First-principles data

Calculations on Dy3(SeO3)4F (P63mc, hexagonal) with DFT (r2SCAN) yield a frequency ω of the strongest infrared-active mode of 699 1/cm, an integrated molar absorption coefficient of the strongest IR band of 2947 km/mol, an IR intensity summed over all modes of 10334 km/mol and a highest longitudinal-optic (LO) polar mode frequency of 893 1/cm.
Calculations on BaAl2As2 (P21/c, monoclinic) with r2SCAN+rVV10 and r2SCAN yield a frequency ω of the strongest infrared-active mode of 215 1/cm, an integrated molar absorption coefficient of the strongest IR band of 267 km/mol, an IR intensity summed over all modes of 1438 km/mol and a highest longitudinal-optic (LO) polar mode frequency of 384 1/cm.
Calculations on CuV(PO4)2 (P21/m, monoclinic) with r2SCAN and HSE06 yield a frequency ω of the strongest infrared-active mode of 838 1/cm, an integrated molar absorption coefficient of the strongest IR band of 2731 km/mol, an IR intensity summed over all modes of 13460 km/mol and a highest longitudinal-optic (LO) polar mode frequency of 1266 1/cm.
Calculations on Na4Ga3Si3O12Cl (P-43n) with DFT (r2SCAN) yield a frequency ω of the strongest infrared-active mode of 924 1/cm, an integrated molar absorption coefficient of the strongest IR band of 4132 km/mol, an IR intensity summed over all modes of 11908 km/mol and a highest longitudinal-optic (LO) polar mode frequency of 1023 1/cm.
With r2SCAN+U and HSE06, we obtain for Fe10O11 (P-1) a frequency ω of the strongest infrared-active mode of 305 1/cm, an integrated molar absorption coefficient of the strongest IR band of 2688 km/mol, an IR intensity summed over all modes of 15515 km/mol and a highest longitudinal-optic (LO) polar mode frequency of 604 1/cm.
Calculations on VSiO(PO4)2 (P4/ncc, tetragonal) with r2SCAN+U and HSE06 yield a frequency ω of the strongest infrared-active mode of 1199 1/cm, an integrated molar absorption coefficient of the strongest IR band of 2844 km/mol, an IR intensity summed over all modes of 11670 km/mol and a highest longitudinal-optic (LO) polar mode frequency of 1335 1/cm.
Calculations on As2TeSe2 (R3m) with r2SCAN+rVV10 and r2SCAN yield a frequency ω of the strongest infrared-active mode of 33 1/cm, an integrated molar absorption coefficient of the strongest IR band of 5079 km/mol, an IR intensity summed over all modes of 6182 km/mol and a highest longitudinal-optic (LO) polar mode frequency of 236 1/cm.
With DFT (r2SCAN), we obtain for Mg4B6O12Se (I-43m, cubic) a frequency ω of the strongest infrared-active mode of 870 1/cm, an integrated molar absorption coefficient of the strongest IR band of 13427 km/mol, an IR intensity summed over all modes of 21048 km/mol and a highest longitudinal-optic (LO) polar mode frequency of 1145 1/cm.
With r2SCAN+U and HSE06, we obtain for MgMnO(PO4) (Cc, monoclinic) a frequency ω of the strongest infrared-active mode of 637 1/cm, an integrated molar absorption coefficient of the strongest IR band of 1262 km/mol, an IR intensity summed over all modes of 6703 km/mol and a highest longitudinal-optic (LO) polar mode frequency of 1150 1/cm.
With DFT (r2SCAN), we obtain for LiBiPd2O4 (P4/nmm) a frequency ω of the strongest infrared-active mode of 554 1/cm, an integrated molar absorption coefficient of the strongest IR band of 1541 km/mol, an IR intensity summed over all modes of 3861 km/mol and a highest longitudinal-optic (LO) polar mode frequency of 600 1/cm.
Calculations on BaErCuSe3 (Cmcm) with r2SCAN+rVV10 and r2SCAN yield a frequency ω of the strongest infrared-active mode of 133 1/cm, an integrated molar absorption coefficient of the strongest IR band of 360 km/mol, an IR intensity summed over all modes of 1115 km/mol and a highest longitudinal-optic (LO) polar mode frequency of 215 1/cm.
With r2SCAN+U and HSE06, we obtain for Sr7Mn4O13 (P21/c, monoclinic) a frequency ω of the strongest infrared-active mode of 470 1/cm, an integrated molar absorption coefficient of the strongest IR band of 2299 km/mol, an IR intensity summed over all modes of 16013 km/mol and a highest longitudinal-optic (LO) polar mode frequency of 770 1/cm.
Calculations on Sr2ScAlSe5 (Cmc21, orthorhombic) with r2SCAN+rVV10 and r2SCAN yield a frequency ω of the strongest infrared-active mode of 179 1/cm, an integrated molar absorption coefficient of the strongest IR band of 709 km/mol, an IR intensity summed over all modes of 2859 km/mol and a highest longitudinal-optic (LO) polar mode frequency of 431 1/cm.
With DFT (r2SCAN), we obtain for ScZrTaO6 (P42nm, tetragonal) a frequency ω of the strongest infrared-active mode of 269 1/cm, an integrated molar absorption coefficient of the strongest IR band of 4710 km/mol, an IR intensity summed over all modes of 14040 km/mol and a highest longitudinal-optic (LO) polar mode frequency of 804 1/cm.
With r2SCAN+rVV10 and r2SCAN, we obtain for SnGe7Te8 (R3m, rhombohedral) a frequency ω of the strongest infrared-active mode of 94 1/cm, an integrated molar absorption coefficient of the strongest IR band of 7498 km/mol, an IR intensity summed over all modes of 11508 km/mol and a highest longitudinal-optic (LO) polar mode frequency of 181 1/cm.
With DFT (r2SCAN), we obtain for CaMg(PO4)F (C2/c) a frequency ω of the strongest infrared-active mode of 997 1/cm, an integrated molar absorption coefficient of the strongest IR band of 811 km/mol, an IR intensity summed over all modes of 4481 km/mol and a highest longitudinal-optic (LO) polar mode frequency of 1117 1/cm.
Calculations on CaAlSiN3 (P21) with DFT (r2SCAN) yield a frequency ω of the strongest infrared-active mode of 884 1/cm, an integrated molar absorption coefficient of the strongest IR band of 1074 km/mol, an IR intensity summed over all modes of 6818 km/mol and a highest longitudinal-optic (LO) polar mode frequency of 1025 1/cm.
With PBEsol+U, we obtain for tetragonal Ba2YCu3O6 (P4/mmm, tetragonal) a frequency ω of the strongest infrared-active mode of 592 1/cm, an integrated molar absorption coefficient of the strongest IR band of 1988 km/mol, an IR intensity summed over all modes of 7245 km/mol and a highest longitudinal-optic (LO) polar mode frequency of 648 1/cm.
Calculations on LaVF5 (C2/c) with r2SCAN+U and HSE06 yield a frequency ω of the strongest infrared-active mode of 446 1/cm, an integrated molar absorption coefficient of the strongest IR band of 739 km/mol, an IR intensity summed over all modes of 2039 km/mol and a highest longitudinal-optic (LO) polar mode frequency of 591 1/cm.
Calculations on RbSmTe2 (R-3m, rhombohedral) with r2SCAN+rVV10 and r2SCAN yield a frequency ω of the strongest infrared-active mode of 105 1/cm, an integrated molar absorption coefficient of the strongest IR band of 527 km/mol, an IR intensity summed over all modes of 635 km/mol and a highest longitudinal-optic (LO) polar mode frequency of 162 1/cm.
With DFT (r2SCAN), we obtain for Sr6CdZr(BO3)6 (R-3, rhombohedral) a frequency ω of the strongest infrared-active mode of 1158 1/cm, an integrated molar absorption coefficient of the strongest IR band of 7517 km/mol, an IR intensity summed over all modes of 25718 km/mol and a highest longitudinal-optic (LO) polar mode frequency of 1373 1/cm.
Calculations on Ag2TeSe2S (Cc, monoclinic) with r2SCAN+rVV10 and r2SCAN yield a frequency ω of the strongest infrared-active mode of 322 1/cm, an integrated molar absorption coefficient of the strongest IR band of 322 km/mol, an IR intensity summed over all modes of 1323 km/mol and a highest longitudinal-optic (LO) polar mode frequency of 336 1/cm.
Calculations on BaAs2P (C2/m, monoclinic) with r2SCAN+rVV10 and r2SCAN yield a frequency ω of the strongest infrared-active mode of 103 1/cm, an integrated molar absorption coefficient of the strongest IR band of 111 km/mol, an IR intensity summed over all modes of 392 km/mol and a highest longitudinal-optic (LO) polar mode frequency of 339 1/cm.
Calculations on Ca3Ga3NbSi2O14 (P321, trigonal) with DFT (r2SCAN) yield a frequency ω of the strongest infrared-active mode of 594 1/cm, an integrated molar absorption coefficient of the strongest IR band of 2822 km/mol, an IR intensity summed over all modes of 17580 km/mol and a highest longitudinal-optic (LO) polar mode frequency of 1037 1/cm.
With DFT (r2SCAN), we obtain for Y2MgHfO6 (P21/c, monoclinic) a frequency ω of the strongest infrared-active mode of 420 1/cm, an integrated molar absorption coefficient of the strongest IR band of 896 km/mol, an IR intensity summed over all modes of 8769 km/mol and a highest longitudinal-optic (LO) polar mode frequency of 687 1/cm.
With DFT (r2SCAN), we obtain for Ba2HfZrN4 (P4mm, tetragonal) a frequency ω of the strongest infrared-active mode of 398 1/cm, an integrated molar absorption coefficient of the strongest IR band of 7116 km/mol, an IR intensity summed over all modes of 12427 km/mol and a highest longitudinal-optic (LO) polar mode frequency of 746 1/cm.
Calculations on CaBiVO5 (Pbca, orthorhombic) with DFT (r2SCAN) yield a frequency ω of the strongest infrared-active mode of 708 1/cm, an integrated molar absorption coefficient of the strongest IR band of 951 km/mol, an IR intensity summed over all modes of 7509 km/mol and a highest longitudinal-optic (LO) polar mode frequency of 949 1/cm.
With r2SCAN+U and HSE06, we obtain for Cs2CrH4F10 (P21/c, monoclinic) a frequency ω of the strongest infrared-active mode of 3081 1/cm, an integrated molar absorption coefficient of the strongest IR band of 3762 km/mol, an IR intensity summed over all modes of 14309 km/mol and a highest longitudinal-optic (LO) polar mode frequency of 3388 1/cm.
With r2SCAN and HSE06, we obtain for Lu2CuB4O10 (P21/c, monoclinic) a frequency ω of the strongest infrared-active mode of 1122 1/cm, an integrated molar absorption coefficient of the strongest IR band of 3733 km/mol, an IR intensity summed over all modes of 15384 km/mol and a highest longitudinal-optic (LO) polar mode frequency of 1303 1/cm.
With DFT (r2SCAN), we obtain for CaH4C4O6 (C2221) a frequency ω of the strongest infrared-active mode of 3254 1/cm, an integrated molar absorption coefficient of the strongest IR band of 3238 km/mol, an IR intensity summed over all modes of 10065 km/mol and a highest longitudinal-optic (LO) polar mode frequency of 3321 1/cm.
With DFT (r2SCAN), we obtain for CaSi2B2O8 (P-1, triclinic) a frequency ω of the strongest infrared-active mode of 1030 1/cm, an integrated molar absorption coefficient of the strongest IR band of 1008 km/mol, an IR intensity summed over all modes of 12783 km/mol and a highest longitudinal-optic (LO) polar mode frequency of 1268 1/cm.
Calculations on CrF3 (R-3c, rhombohedral) with PBEsol+U yield a frequency ω of the strongest infrared-active mode of 519 1/cm, an integrated molar absorption coefficient of the strongest IR band of 984 km/mol, an IR intensity summed over all modes of 1766 km/mol and a highest longitudinal-optic (LO) polar mode frequency of 694 1/cm.